With r2SCAN on HSE06 geometries, we obtain for a Mg substitutional on Al next to a Mg substitutional on Al in AlN (charge 0, spin 1, about Cs symmetry, nucleus: Mg with 4 N at 1.97 to 2.29 Å, part of the defect, 2.02 Å from the atom with the most spin) (remark: the isotropic part lacks core polarization) an isotropic ²⁵Mg hyperfine coupling a of 5.49 MHz and an axial ²⁵Mg hyperfine coupling b (A∥ = a + 2b) of -0.79 MHz.
Calculations on cubic NbN (No. 225) (compression ∥ [100], all other σij = 0) with r2SCAN (remark: in r2SCAN the structure is unstable, or nearly so, even before it's strained) yield a shortest Nb-N distance (among the unstrained crystal's neighbours, at the highest stress) of 1.69 Å and a longest Nb-N distance (among the unstrained crystal's neighbours, at the highest stress) of 2.47 Å.
Calculations on an adlayer of CH3 on Al-terminated D023-ZrAl3(110) (in-plane cell area 1.47 nm²) with optB88-vdW//rev-vdW-DF2 (remark: not checked against measurements) yield a mean adsorption energy per adsorbate (negative if bound) (0.7 per nm²) of -2.19 eV, a mean adsorption energy per adsorbate (negative if bound) (2.7 per nm²) of -2.17 eV, a mean adsorption energy per adsorbate (negative if bound) (4.1 per nm²) of -2.13 eV, a mean adsorption energy per adsorbate (negative if bound) (8.2 per nm²) of -1.97 eV and a mean adsorption energy per adsorbate (negative if bound) (9.5 per nm²) of -1.89 eV.
Calculations on the ligand transfer F* + Ga(NMe2)3 → NMe2* + GaF(NMe2)2, which hands NMe2 to a top Si atom (originally bonded to 3 O and 1 F) on amorphous SiO2 with 4.1 F per nm² (1.45 nm² cell) with ωB97M-V//r2SCAN+rVV10 (remark: not checked against measurements; one patch of a glass that a learned potential made; the surface is metastable, as it has a lower form) yield an adsorption energy before reaction (negative if bound) of -1.30 eV.
With LAK on r2SCAN geometries, we obtain for a Zn atom (bonded to 4 O; 2.81 Å from the defect) at an O vacancy (charge +2; the missing O was bonded to 2 Ga; nearest metals Ga at 1.6 Å, Ga at 2.7 Å, Zn at 2.8 Å, Ga at 3.1 Å and In at 3.5 Å) in amorphous oxide with a metal composition of In:Ga:Zn = 1:3:2 (remark: such values missed their lab check; a learned potential made the glass; includes a lasting rearrangement of the glass) a quadrupole coupling C_Q of ⁶⁷Zn of 24.7 MHz.
With r2SCAN+rVV10, we obtain for the 6-cation-layer free-standing (10-10) slab of hexagonal wurtzite GaN (P63mc) (2×1 cell with bare faces: 1 Al substituted for Ga, 33 Å² cell, dopants in the central layers) (remark: not checked against measurements) a mean change on doping in the bond vectors of cation layer 1 (counted from the surface, mean of both faces) of 0.00 Å, a mean change on doping in the bond vectors of cation layer 2 (counted from the surface, mean of both faces) of 0.01 Å and a mean change on doping in the bond vectors of cation layer 3 (counted from the surface, mean of both faces) of 0.03 Å.
Calculations on the gas-phase protolysis SiH2I2 + HN(CH3)2 → SiHI2N(CH3)2 + H2 with PW6B95-D3(BJ)//ωB97X-D3(BJ) (remark: the same calculation in ωB97M-V missed its lab check on activation energies) yield an activation enthalpy at 298 K (from separated reactants, singlet path) of 111.1 kJ/mol.
Calculations on a Sr substitutional on Si in zinc-blende Ge0.5Si0.5 (BTE-RTA, 300 K, ordered host, q = 0, Sr relaxes off-site to an interstitial-like position next to a vacancy, n_def = 1 × 10²⁰ cm⁻³) with HSE06 (partly with r2SCAN force constants) + T-matrix and Boltzmann transport (remark: the same calculation in r2SCAN missed its lab check; rough, as its electronic state depends on the k-points; the real, disordered material conducts heat much less well; rough, as an atom is too loosely held to be harmonic) yield a phonon frequency (below which 50% of the heat is carried) of 1.4 THz and a phonon mean free path (below which 50% of the heat is carried) of 280 nm.